Simulation summary

O<sub>5</sub>SrUZn (C2/c) by DFT-r2SCAN → cell volume per atom 15.5 Å3/atom